DFT results

Within r²SCAN on HSE06 geometries, the vacancy-Sc pair (Vac(O)–Sc(Hf)) in ferroelectric orthorhombic hafnium(IV) oxide (charge +2, spin 1/2, on the O site with 3 Hf at a mean 2.10 Å, about C1 symmetry, nucleus: Hf with 7 O at 2.03 to 2.24 Å, 2.24 Å from the atom with the most spin) (remark: the electron may be partly the host's own; the isotropic part lacks core polarization) is found to have a Hf-177 isotropic HFCC of -15.6 MHz and a dipolar ¹⁷⁷Hf hyperfine coupling constant T (A∥ = a_iso + 2T) of -0.57 MHz.